{"compound": "baddeleyite-type hafnium(IV) oxide", "system": "(N_O + Ta_Hf) complex, charge +1, spin 1/2, on the O site with 3 Hf at a mean 2.08 Å, about C1 symmetry, nucleus: O with 1 Ta at 2.17 Å and 3 Hf at 2.18 to 2.29 Å, 2.85 Å from the atom with the most spin", "method": "r²SCAN on HSE06 geometries", "remark": "this charge is never the stable one", "¹⁷O quadrupolar coupling constant C_Q [MHz]": -1.64, "spin-up minus spin-down electron count in the atom's Voronoi cell [electrons]": 0.023}
{"compound": "monoclinic ZrO2", "space_group": "P21/c", "system": "Au on Zr's site, charge +2, spin 1/2, about C1 symmetry, nucleus: O with 3 Zr at 2.17 to 2.24 Å, with the most spin", "method": "r²SCAN on HSE06 geometries", "¹⁷O quadrupolar coupling constant C_Q [MHz]": -11.5, "spin-up minus spin-down electron count in the atom's Voronoi cell [electrons]": 0.712}
{"compound": "alpha-aluminum(III) oxide", "space_group": "R-3c", "system": "(Mg_Al + Zn_Al) complex, charge +1, spin 3/2, about C1 symmetry, nucleus: O with 2 Al at 1.85 to 1.93 Å, 1 Mg at 1.95 Å and 1 Zn at 1.98 Å, 4.2 Å from the atom with the most spin", "method": "r²SCAN on HSE06 geometries", "¹⁷O quadrupolar coupling constant C_Q [MHz]": -5.37, "spin-up minus spin-down electron count in the atom's Voronoi cell [electrons]": 0.301}
{"compound": "tetragonal hafnium(IV) silicate", "space_group": "I4_1/amd", "system": "(B_Si + H_i) complex, charge -1, spin 1/2, about C1 symmetry, nucleus: O with 1 Si at 1.65 Å and 2 Hf at 2.08 to 2.26 Å, 2.79 Å from the atom with the most spin", "method": "r²SCAN on HSE06 geometries", "remark": "this charge is never the stable one", "¹⁷O quadrupolar coupling constant C_Q [MHz]": 2.82, "spin-up minus spin-down electron count in the atom's Voronoi cell [electrons]": 0.052}